First-principles data

Task: estimate the DFT (r2SCAN) result for La₂Ni₃ZnAs₄ (space group #115).
Answer: nearest-neighbour bond length d(Ni–As) 2.39 angstrom, nearest-neighbour bond length d(Zn–As) 2.52 angstrom and nearest-neighbour bond length d(La–As) 3.18 angstrom

Q: What does DFT (r2SCAN) give for Sc4V2Zn3C3 (space group C2/c)?
A: The nearest-neighbour bond length d(V–C) is 1.97 angstrom, the nearest-neighbour bond length d(Sc–C) is 2.30 angstrom and the distance between nearest zinc atoms is 2.46 angstrom.

Task: estimate the DFT (r2SCAN) result for Fe2PSe3 (space group Pm).
Answer: nearest-neighbour bond length d(Fe–P) 2.23 angstrom, nearest-neighbour bond length d(Fe–Se) 2.33 angstrom and nearest-neighbour bond length d(P–Se) 2.38 angstrom

Q: What does DFT (r2SCAN) give for AgPuO₄ (space group #65)?
A: The nearest-neighbour bond length d(Pu–O) is 1.82 angstrom and the nearest-neighbour bond length d(Ag–O) is 2.12 angstrom.

Q: What does DFT (r2SCAN) give for BaMgCdF₆ (space group #74)?
A: The nearest-neighbour bond length d(Mg–F) is 1.95 angstrom, the nearest-neighbour bond length d(Cd–F) is 2.22 angstrom and the nearest-neighbour bond length d(Ba–F) is 2.66 angstrom.

Task: estimate the DFT (r2SCAN) result for Sr3Ni4Al2 (space group C2/m).
Answer: nearest-neighbour bond length d(Ni–Al) 2.39 angstrom and nearest-neighbour bond length d(Sr–Ni) 3.03 angstrom

Task: estimate the DFT (r2SCAN) result for Ag₄B₉Se₉ (space group #2).
Answer: distance between nearest boron atoms 1.76 angstrom, nearest-neighbour bond length d(B–Se) 1.93 angstrom, nearest-neighbour bond length d(Ag–B) 2.40 angstrom and nearest-neighbour bond length d(Ag–Se) 2.58 angstrom

Task: estimate the DFT (r2SCAN) result for MnPd₄Pt (space group #65).
Answer: nearest-neighbour bond length d(Mn–Pd) 2.73 angstrom and nearest-neighbour bond length d(Pd–Pt) 2.75 angstrom

Task: estimate the r2SCAN+rVV10 result for Fr₂TaI₆ (space group #139).
Answer: nearest-neighbour bond length d(Ta–I) 2.77 angstrom and nearest-neighbour bond length d(Fr–I) 4.06 angstrom

Q: What does DFT (r2SCAN) give for Sc₃Ru₂Ge (space group #123)?
A: The nearest-neighbour bond length d(Sc–Ru) is 2.74 angstrom and the nearest-neighbour bond length d(Sc–Ge) is 2.86 angstrom.

Task: estimate the r2SCAN+rVV10 result for C₁₄H₁₂O₈Zn₂ (space group #88).
Answer: nearest-neighbour bond length d(H–C) 1.09 angstrom, nearest-neighbour bond length d(C–O) 1.26 angstrom, distance between nearest carbon atoms 1.52 angstrom and nearest-neighbour bond length d(Zn–O) 1.93 angstrom

Task: estimate the DFT (r2SCAN) result for Sc5Rh4Pt (space group P4/mmm).
Answer: nearest-neighbour bond length d(Sc–Rh) 2.78 angstrom and nearest-neighbour bond length d(Sc–Pt) 2.81 angstrom

Task: estimate the DFT (r2SCAN) result for LiAgPuO₄ (space group #74).
Answer: nearest-neighbour bond length d(Pu–O) 1.86 angstrom, nearest-neighbour bond length d(Li–O) 2.02 angstrom and nearest-neighbour bond length d(Ag–O) 2.15 angstrom

Task: estimate the DFT (r2SCAN) result for ScPdAuIn (space group #216).
Answer: nearest-neighbour bond length d(Pd–In) 2.87 angstrom, nearest-neighbour bond length d(Sc–Au) 2.87 angstrom and nearest-neighbour bond length d(Sc–Pd) 2.87 angstrom

Task: estimate the DFT (r2SCAN) result for NiCu2Au (space group P4/mmm).
Answer: nearest-neighbour bond length d(Ni–Cu) 2.43 angstrom and nearest-neighbour bond length d(Cu–Au) 2.68 angstrom

Q: What does r2SCAN+rVV10 give for MgHPO₃·6H₂O (space group #146)?
A: The nearest-neighbour bond length d(H–O) is 0.98 angstrom, the nearest-neighbour bond length d(H–P) is 1.40 angstrom, the nearest-neighbour bond length d(P–O) is 1.53 angstrom and the nearest-neighbour bond length d(Mg–O) is 2.05 angstrom.

Q: What does DFT (r2SCAN) give for Li₂GeSeS₂ (space group #36)?
A: The nearest-neighbour bond length d(Ge–S) is 2.17 angstrom, the nearest-neighbour bond length d(Ge–Se) is 2.41 angstrom and the nearest-neighbour bond length d(Li–S) is 2.42 angstrom.

Q: What does r2SCAN+rVV10 give for CsZnNpTe₃ (space group #63)?
A: The nearest-neighbour bond length d(Zn–Te) is 2.64 angstrom, the nearest-neighbour bond length d(Np–Te) is 3.13 angstrom and the nearest-neighbour bond length d(Cs–Te) is 3.81 angstrom.

Q: What does DFT (r2SCAN) give for Sr₂Ni₃CuGe₄ (space group #115)?
A: The nearest-neighbour bond length d(Ni–Ge) is 2.42 angstrom, the nearest-neighbour bond length d(Cu–Ge) is 2.44 angstrom and the nearest-neighbour bond length d(Sr–Ge) is 3.22 angstrom.

Q: What does r2SCAN+rVV10 give for TlPb₂PuCl₈ (space group #47)?
A: The nearest-neighbour bond length d(Pu–Cl) is 2.81 angstrom, the nearest-neighbour bond length d(Pb–Cl) is 2.85 angstrom and the nearest-neighbour bond length d(Tl–Cl) is 3.12 angstrom.

Task: estimate the r2SCAN+rVV10 result for Cs₂CaSnCl₆ (space group #225).
Answer: nearest-neighbour bond length d(Ca–Cl) 2.68 angstrom, nearest-neighbour bond length d(Sn–Cl) 2.78 angstrom and nearest-neighbour bond length d(Cs–Cl) 3.86 angstrom

Task: estimate the r2SCAN+rVV10 result for C₆H₁₆Cl₂N₂ (space group #14).
Answer: nearest-neighbour bond length d(H–N) 1.04 angstrom, nearest-neighbour bond length d(C–H) 1.09 angstrom and nearest-neighbour bond length d(H–Cl) 2.11 angstrom

Q: What does DFT (r2SCAN) give for La2CeTbN4 (space group P2/m)?
A: The nearest-neighbour bond length d(Ce–N) is 2.47 angstrom, the nearest-neighbour bond length d(Tb–N) is 2.49 angstrom and the nearest-neighbour bond length d(La–N) is 2.63 angstrom.

Q: What does DFT (r2SCAN) give for Sr₂PdPtO₆ (space group #148)?
A: The nearest-neighbour bond length d(Pt–O) is 2.02 angstrom, the nearest-neighbour bond length d(Pd–O) is 2.04 angstrom and the nearest-neighbour bond length d(Sr–O) is 2.41 angstrom.